At the rev-vdW-DF2 level, CHCHCCHO adsorbed on the Cu (111) facet shows a nearest surface Cu distance from adsorbate C of 1.96 angstrom, a nearest surface Cu distance from adsorbate O of 2.01 angstrom, a r_max(C–H), adsorbate-internal bonds of 1.11 angstrom, a r_max(C–C), adsorbate-internal bonds of 1.44 angstrom and a C-O bond length of the adsorbed species of 1.28 angstrom.